Calculated properties

Crystal	Case	Functional	Remark	Energy relative to the polar Pca21 phase [meV per formula unit]
tetragonal (P42/nmc) ZrO2:La,H with La at a cation-site fraction of 6.25% and H at an anion-site fraction of 3.12%	stress-free, one quasi-random Zr30La2O62H2 cell	r2SCAN+rVV10	this method missed its lab check	24.3